Calculated properties

- KBiSTe [R3m], (11-20)-oriented surface, 8.6 Å thick film: DFT-HSE06 theoretical electronic band gap 2.36 eV
- gamma-tellurium(IV) oxide, Ga replacing Te (Ga_Te), sublattice concentration 1/8: HSEsol theoretical largest Eg near the Fermi energy 1.841 eV, theoretical electronic gap between occupied and empty levels 0.990 eV, total spin moment per cell 1 Bohr magnetons, maximum atom-resolved spin moment 0.168 Bohr magnetons; vs experimental value: undoped TeO2 (amorphous): optical gap 3.79 eV (UV optical absorption)
- Zr2ZnGa3 [R-3m]: DFT-r2SCAN DOS within ~0.4 eV of EF 0.439 states/eV per atom
- Ta3Mo5 [I4mm], (100) surface, 9.0 Å film: DFT-HSE06 WF 4.63 eV
- Ba3Si2As4 [C2/c], Pb replacing As (Pb_As) (next to 2 Si), sublattice concentration 1/16: DFT-r2SCAN substitution energy 2.03 eV
- B2 uranium monoarsenide, Si replacing As (Si_As), sublattice concentration 1/16: DFT-r2SCAN (remark: doubtful: it includes the strain energy of another functional's geometry) substitution energy 1.79 eV
- CoNi [P-6m2], (11-20)-oriented surface, 3.7 Å thick film: DFT-PBEsol E_surf 2.90 J m⁻²
- Ag4CuIn [P4/mmm], (110)-oriented surface, 6.3 Å thick film: DFT (LDA) WF 4.63 eV
- Sb4Te3 [C2/m], I substituting for Te (site 2 of 3), 1 in 18: rVV10 substitution energy -0.28 eV
- In2Po5, Zn replacing In (Zn_In) in a sheet, sublattice concentration 1/10: DFT-HSE06 (remark: doubtful) WF 5.08 eV
- PbAt2 [R-3m]: r2SCAN+rVV10 a 4.607 Å, unit cell dimension c 21.92 Å, density 7.756 g/cm^3, mean nearest-neighbour distance 3.312 Å, average spacing between neighboring layers 7.306 Å
- Ti4Co7Ge3Si3 [R3m], neutral Ti-site vacancy (V_Ti) (12-fold site), 34 atoms per supercell, pure elements as reference: MACE-MPA-0 (machine-learned potential) formation enthalpy 3.00 eV